First-principles data

We ran r2SCAN with a full core hole on an O atom (neighbours In at 2.06 Å (which has 4 O), In at 2.10 Å (5 O), In at 2.21 Å (6 O); 2.65 Å from the defect) at an O vacancy (charge +2; the missing O was bonded to 3 In; nearest metals In at 2.1 Å, In at 2.2 Å, In at 2.5 Å, In at 3.4 Å and In at 3.8 Å) in a-In2O3 (1 eV broadening, energies calibrated against the measured ZnO peak) (remark: such values missed their lab check; a learned potential made the glass) and found that its onset of the O K-edge absorption (where the cross-section reaches 0.25 Mb) is 530.65 eV, its centroid of the O K-edge absorption (over 528 to 548 eV) is 537.93 eV, its peak energy of the O K-edge absorption (1st of 2 peaks) is 533.1 eV and its peak energy of the O K-edge absorption (2nd of 2 peaks) is 539.1 eV.